formula; space group; system; method; remark; calculated electronic band gap [eV]
ordered Al0.8Ga0.2P; I-4, tetragonal; -; DD-r2SCANH; -; 2.5
In2NbVO8; P2, monoclinic; -; LDA; -; 2.1
C14H4S12; P-1, triclinic; -; rVV10; -; 1.0
InCuGa2Te4; I-42m, tetragonal; -; GGA-PBEsol; -; 0.0
K2CdSiSe4; I-42m, tetragonal; -; r²SCAN; -; 1.3
Gd4PtHg2Ga; Pmmm; -2.25% uniaxial strain along [010]; r2SCAN+SOC; -; 0.0
NiC2N2SeS; Cm; spins parallel; HSE; doubtful; 2.6
TeI4; I41/amd; +1.5% uniaxial strain along [001]; PBE0@PBE; -; 3.1
CuGePSe; R3m, rhombohedral; (10-10) biaxial strain, ε = -0.75%; r2SCAN-L; -; 0.0
PNS2Cl6; Immm, orthorhombic; -; GW (G₀W₀@HSE06); -; 4.5
Ti4Al; I4/mmm; -; GGA-PBEsol; -; 0.0
TaW2Ti4Cr2; C2/m; -; HSE; -; 0.0